First-principles data

GGA-PBEsol run on Co-Fe compound CoFe (Pm3̄m), (110)-oriented surface, 3.9 Å film (remark: doubtful: the cells may differ in a second way, such as a distortion that only some of them made, so their differences needn't come from the stated change) finished: specific surface energy = 2.71 J m-2
DFT-LDA run on alpha-Ti, (101̄0)-oriented surface, 20.1 Å film (remark: doubtful: it includes the strain energy of another functional's geometry) finished: specific surface energy = 2.33 J m-2; vs measured: Ti (P63/mmc): mean surface energy 1.7 J/m²
PET-MAD-S 1.6 (machine-learned potential) run on Ru-Ir-Zn-Sn compound RuIrZnSn (P4mm), (110)-oriented surface, 4.4 Å film finished: specific surface energy = 1.42 J m-2
RPBE run on ordered InSe₀.₅S₀.₅ (Pmn2₁), (100)-oriented surface, 6.0 Å film (remark: doubtful: it includes the strain energy of another functional's geometry) finished: specific surface energy = 0.36 J m-2
GGA-PBE run on Pt-Ni-Al compound PtNiAl₂ (P2₁), (100)-oriented surface, 14.2 Å film (remark: doubtful: it includes the strain energy of another functional's geometry) finished: specific surface energy = 1.52 J m-2
DFT-LDA run on HfZr2S6 (P-3m1), (11-20) surface, 9.4 Å film (remark: doubtful: it includes the strain energy of another functional's geometry) finished: specific surface energy = 0.32 J m-2
GGA-PBE run on platinum palladium silicide (PtPdSi₂) (Pmc2₁), (010)-oriented surface, 6.1 Å film finished: specific surface energy = 1.83 J m-2
GGA-PBEsol run on yttrium cobalt germanide (YCo₂Ge₂) (I4/mmm), (100)-oriented surface, 3.9 Å film finished: specific surface energy = 1.83 J m-2